Calculated properties

isolated neutral I–Ta atom pair, CM-frame energies, classical scattering off the repulsive wall of the lowest electronic state found by scalar-relativistic Hartree-Fock (remark: not checked against measurements) => momentum transfer cross-section σmt at a collision energy of 100 eV 6.02 Å², momentum transfer cross-section σmt at a collision energy of 300 eV 3.80 Å², momentum transfer cross-section σmt at a collision energy of 1000 eV 2.12 Å², momentum transfer cross-section σmt at a collision energy of 3000 eV 1.19 Å²
gaseous ScO(OH), name: hydroxooxoscandium by ωB97X-D3(BJ) => harmonic frequency 1 of 6 (lowest to highest) 174 cm^-1, harmonic frequency 2 of 6 (lowest to highest) 432 cm^-1, harmonic frequency 3 of 6 (lowest to highest) 475 cm^-1, harmonic frequency 4 of 6 (lowest to highest) 667 cm^-1, harmonic frequency 5 of 6 (lowest to highest) 987 cm^-1, harmonic frequency 6 of 6 (lowest to highest) 3979 cm^-1